Calculated properties

[HSE] CuAuGaAlTe4 (space group I-4): calculated bandgap = 1.30 eV
[HSE] Si8C8H3 (space group P63): calculated bandgap = 3.66 eV
[r2SCANh] BaGa2O4 (space group Cm): calculated bandgap = 4.52 eV
[HSEsol] BiZrNbO6 (space group Pna21): calculated bandgap = 4.27 eV